According to r2SCAN+U, Mn<sub>2</sub>VO<sub>4</sub> in No. 141 has a net magnetic moment of 0.00 μB per atom.

According to vdW-DF-cx, Tl<sub>2</sub>Sb<sub>2</sub>SeS<sub>3</sub> in No. 2 has a net magnetic moment of 0.00 μB per atom.